Simulation summary

| Crystal | Symmetry | System | experiment | Method | Remark | Result |
|---|---|---|---|---|---|---|
| monoclinic Ni₂PAsS₂ | P2₁, No. 4 | (001) in-plane biaxial strain of -1% | - | PBE | - | density of states N(E) averaged over approximately E_F ± 0.4 eV 0.504 states/eV per atom; E_strained − E_unstrained 2.290 meV per atom; half-trace of the in-plane stress tensor (compression negative) -2.418 GPa |
| tetragonal Rb₄HCl₃ | P4/mmm, No. 123 | (100) in-plane biaxial strain of -1% | - | PBE | - | volume 35.2 Å³ per atom |
| triclinic WO₃ | P1, No. 1 | -2.25% (001) biaxial strain, out-of-plane dimension fixed | unstrained WO3 (P21/c): electron mass = 0.9 m_e (298 K, approximate value) | PBE | doubtful | average electron effective mass 4.41 m₀ |
| trigonal VSi₃C₄ | P3m1, No. 156 | - | - | rev-vdW-DF2 | - | magnetization M 0.06 μB/atom |
| YSc2N3 | I4/mmm | - | - | LAK | - | volume 12.9 Å³ per atom |
| tetragonal AgO | P4₂/mmc, No. 131 | - | - | r2SCAN | - | density of states N(E) averaged over approximately E_F ± 0.2 eV 0.435 states/eV per atom; average v_F 3.577 10⁵ m/s |
| GaTe | - | sheet, biaxially strained in plane by +3% | - | PBEsol | - | minimum optical phonon frequency ω_min at the Γ point (imaginary modes negative) 43.12 cm⁻¹ |
| Cd2ZnS3 | C2 | -1% biaxial strain in the (001) plane | - | PBEsol | - | average electron effective mass 0.13 m₀ |
| trigonal HfTi₄S₃Se₇ | P3m1, No. 156 | (0001) in-plane biaxial strain of +1.2% | - | r2SCAN+D3(BJ) | - | E_strained − E_unstrained 2.767 meV per atom; half-trace of the in-plane stress tensor (compression negative) 1.766 GPa |
| TaNbN2 | C2/m | +3% biaxial strain in the (001) plane | - | PBEsol | - | a-axis lattice constant 12.55 Å; b-axis length 3.038 Å; c lattice constant 5.064 Å; crystallographic density D_x 11.54 g cm⁻³; ⟨d_NN⟩ 2.177 Å; shortest center-to-vertex distance in the N coordination polyhedron 2.154 Å |
| shandite Co₃InSnS₂ | - | - | - | GW (G0W0@PBE) | - | computed smallest valence-to-conduction band gap at the same k-point 0.617 eV |
| trigonal NaLi₅P₂ | P3m1, No. 156 | +2% (0001) biaxial strain, out-of-plane dimension fixed | - | PET-OMAD-S (machine-learned potential) | - | E_strained − E_unstrained 3.821 meV per atom; half-trace of the in-plane stress tensor (compression negative) 1.839 GPa |